Within a mean-field microkinetic model on r2SCAN+rVV10//rev-vdW-DF2 (worse than guessing on published processes), Ir thermal ALD on Ir(111) with Ir(Me-amd)(CO)₂ precursor and N₂O co-reactant (doses: 10 Pa for 2 s then 100 Pa for 10 s, with 5 s purges, Me-amd: N,N'-dimethylacetamidinate) (remark: this model missed its lab check; the model has no sink for the precursor's carbon, so any that stays limits growth; self-limited growth, with solid C favoured) is found to have a net per-cycle Ir growth at 200 °C of 2.4 atoms/nm².